DFT results

compound; symmetry; method; bulk modulus [GPa]; expt.
GeSb4Se7; P-3m1; r²SCAN+rVV10; 38; -
tetragonal Zn₂SnGeN₄; I-4, #82; r²SCAN; 168; -
Pd2CuBe; P4/mmm; r²SCAN; 180; -
rhombohedral LiPF₆; R-3, #148; r²SCAN+rVV10; 30; -
β-white P; -; r²SCAN+rVV10; 10; P (red): bulk modulus 10.9 GPa (298 K)
rhombohedral Fe₂Co₂Al; R-3m, #166; r²SCAN; 175; -
TiW4; R-3m; r²SCAN; 271; -
cubic ZrTi₃N₄; Pm-3m, #221; r²SCAN; 282; -
tetragonal Nb₃B₂; P4/mbm, #127; r²SCAN; 246; -
MgCd7O8; P3m1; r²SCAN; 106; -
IrTe2; P-3m1; r²SCAN+D4; 61; bulk modulus 126 GPa
YZrPt6; P4/mmm; r²SCAN; 210; -
tetragonal TiWO₄; I4₁/amd, #141; r²SCAN+U; 288; -
CuNi2SeO6; P1; r²SCAN+U; 178; -
Ta2Si; I4/mcm; r²SCAN; 229; -
tavorite-type V(PO₄)F; -; r²SCAN; 80; -
cubic Lu₃Au₃Sb₄; I-43d, #220; r²SCAN; 90; -
Ti5Re4Al; R-3m; r²SCAN; 211; -
tetragonal TmCr₄Al₈; I4/mmm, #139; r²SCAN; 99; -
hexagonal MoRu₇; P-6m2, #187; r²SCAN; 329; -
tetragonal ZrNb₂Pd₉; I4/mmm, #139; r²SCAN; 204; -
Mg3Ga2Se6; R3; r²SCAN+rVV10; 37; -
cubic SrPd₃O₄; Pm-3n, #223; r²SCAN; 174; -
RbAlTi3O8; Cm; r²SCAN; 154; -